We ran DFT (LDA) on YAl3O6 in R3, rhombohedral and found that its computed band gap is 4.97 eV.

When Si0.5Ge0.5 (alloy, amorphous) is measured, the optical gap is 1.43 eV (film, hydrogenated a-Si,Ge:H, about 50 at.% Ge, magnetron sputtered, Tauc plot). We ran DFT (PBE) on 2H-SiGe and found that its computed band gap is 0.38 eV.